| formula | symmetry | case | method | remark | result |
|---|---|---|---|---|---|
| zinc blende boron phosphide | #216 | vacancy on the P sublattice, 1×10²⁰ cm⁻³ of defects in the +1 charge state, neglecting phonon-carrier scattering | PBEsol (partly with r2SCAN force constants) + T-matrix and Boltzmann transport | the same calculation in r2SCAN missed its lab check on dopants that give free carriers; from a small supercell, whose images affect the defect strongly; a lower structure may have been missed; this charge state may not be the stable one | lattice thermal conductivity at 200 K 220 W/(m K); lattice thermal conductivity at 400 K 110 W/(m K); lattice thermal conductivity at 600 K 80.8 W/(m K) |
| clean platinum (111) surface | - | reaction Ru(tmm)(CO)3 → Ru(tmm)(CO)2* + CO* (Ru(tmm)(CO)3 = tricarbonyl(trimethylenemethane)ruthenium) at a full inhibitor layer of trimethoxy(propyl)silane (bound by Si(nPr)(OMe)3 → SiC6H15O3* + ½ H2; 1.8 per nm²), less one molecule per cell,, cell footprint 1.67 nm², gas pressure set to 10 Pa | transition-state theory on rev-vdW-DF2//r2SCAN+rVV10 | not checked against measurements; with estimated vibrations | Arrhenius activation energy of the reaction from the adsorbed state (250 °C) 0.37 eV; log10 of the rate constant of the reaction from the adsorbed state in s⁻¹ (250 °C) 9.5; log10 of the reverse rate constant in s⁻¹ (250 °C) 9.5; log10 of the forward rate per site in s⁻¹, ignoring the reverse reaction (250 °C) 4.2 |
| gas-phase ion-pair formation e⁻ + Si(NH2)(OMe) → Si(OMe)⁺ + NH2⁻ + e⁻ | - | - | ωB97M-V//ωB97X-D3(BJ) | not checked against measurements | thermochemical threshold energy at 0 K 9.87 eV |
| Al₀.₆₇Sc₀.₃₃N, layered hexagonal, buckling suppressed by constraint, B dopant on 16.7% of cation sites | - | epitaxial constraint: wurtzite-phase (0001), biaxial strain 0%, single quasirandom configuration, Al₂₄Sc₁₆B₈N₄₈ | r2SCAN+rVV10 | - | mean Bader charge of Al 2.50 e; mean Bader charge of Sc 1.88 e; mean Bader charge of B 2.25 e; mean Bader charge of N -2.25 e |
| insertion reaction NiCl₂ + SiH₂ → Ni(SiH₂Cl)Cl in the gas phase | - | - | ωB97M-V on a saddle from the learned potential OrbMol-v2 | not checked against measurements; DFT didn't confirm this saddle | transition-state electronic energy relative to the separated reactants (singlet path) 62.4 kJ/mol |
| substitutional F at the O site in a-InGaZnO with In:Ga:Zn = 2:1:2 | - | O site originally coordinated by Ga (1.80 Å), Zn (1.96 Å) and In (2.10 Å) | HSE06 (relaxed in HSE06) | a learned potential made the glass; not checked against measurements; one site in one model | transition level below conduction band (+1/-1) -0.74 eV |
| alpha-cristobalite SiO₂ (101) surface carrying 4.9 × 10¹⁴ single silanols/cm² | - | band of the antisymmetric C-H stretch of CH2 bonded to C and Si (mixed with the antisymmetric C-H stretch of CH2 bonded to two C; one mode per cell) at the reacting site after the step O-H* + Si(nPr)Cl3 → O-Si(nPr)Cl2* + HCl, 1.6 nm² surface cell | PBEsol | the product may have lower forms | mean length of the stretching bonds 1.107 Å |
| 2H-aluminum nitride | - | aluminum vacancy defect (Vac_Al), charge -1, spin 1, about Cs symmetry, nucleus: N with 4 Al at 1.88 to 1.90 Å, 2.91 Å from the atom with the most spin, mean of 2 alike | HSE06 | - | principal ¹⁴N hyperfine value (smallest in size) 0.66 MHz; principal ¹⁴N hyperfine value (middle in size) 0.67 MHz; principal ¹⁴N hyperfine value (largest in size) 3.82 MHz; core-polarization part of the isotropic ¹⁴N hyperfine coupling -0.96 MHz |
| the first transition state in the aqueous cleavage of the Si-H bond of Si(SiH3)3-H (a cluster model of silicon) by water (helped by F⁻) | - | 3 further explicit waters, etchant at 1 mol/L, associative path; at this point: Si-O forms and 2 H transfers | ωB97M-V/SMD//B3LYP-D4 | - | Si-H Wiberg bond order (bond to the leaving group) 0.91; intrinsic atomic orbital charge on the central Si 0.25 e; intrinsic atomic orbital charge on the leaving H -0.14 e; Si-O Wiberg bond order (forming bond) 0.25 |
| amorphous InGaZnO4 (cooled at 270 K/ps) | - | O atom (bonded to 2 In and 1 Zn; 2.13 Å from the defect) at an O vacancy (charge +2; the missing O was bonded to 1 In and 3 Zn; nearest metals Zn at 1.9 Å, Zn at 2.1 Å, In at 2.6 Å, Zn at 2.9 Å and Ga at 3.3 Å) | r2SCAN | such values missed their lab check; a learned potential made the glass; includes a lasting rearrangement of the glass | quadrupole coupling C_Q of ¹⁷O 5.84 MHz; field-gradient asymmetry η 0.41 |
| antipolar o-ZrO₂ (Pbca) doped with 3.12 cat.% Y and with F on 1.56% of the anion sites | - | stress-free, Zr₃₁YO₆₃F SQS supercell, one configuration | r2SCAN+rVV10 | - | volume per cation site 33.83 Å³ |
| amorphous Al₂O₃ (7.2 OH/nm²) after the reaction Mo(C₆H₆)₂ → Mo(C₆H₆)* + C₆H₆ | - | reaction Mo(C6H6)* + H2 → Mo(H2)* + C6H6 (with the co-reactant's H-H bond parted), surface cell area 1.11 nm² | r2SCAN+rVV10 | not checked against measurements; one patch of a glass that a learned potential made; the precursor's own reaction is doubtful; the slab has a lower form | reaction energy (from the separated reactants to the separated products) 1.04 eV |